First-principles data

hexagonal SrZrSi3O9 (P-6c2), conduction electrons / HSE06 + SOC / Seebeck coefficient (1e+18 cm⁻³ doping, 600 K): -566 uV/K / Seebeck coefficient (1e+19 cm⁻³ doping, 600 K): -371 uV/K / Seebeck coefficient (1e+20 cm⁻³ doping, 600 K): -198 uV/K / Seebeck coefficient (1e+21 cm⁻³ doping, 600 K): -118 uV/K
rhombohedral MgCdO2 (R3m) / r²SCAN (remark: signs depend on the cell's orientation) / piezoelectric stress constant (e15): 0.51 C/m2 / piezoelectric stress constant (e22): 0.64 C/m2 / piezoelectric stress constant (e31): 0.41 C/m2 / piezoelectric stress constant (e33): -0.74 C/m2
monoclinic GeSiS3 (P21/c), at 600 K / r2SCAN+rVV10 / third- to second-order force ratio F3/F2 in percent at classical thermal displacements: 23 / 100 × τ_4ph⁻¹/τ_total⁻¹ for heat-carrying modes: 20 / percentage contribution of tunneling to thermal conductivity: 19
tetragonal NaMg4(AsO4)3 (I-42d) / r²SCAN / clamped-ion dielectric permittivity ε(∞): 2.92 / ionic dielectric constant: 4.64 / n: 1.71 / linear birefringence: 0.041 / normal-incidence reflectance below the band gap: 0.068 / αel: 20.7 Å³ per formula unit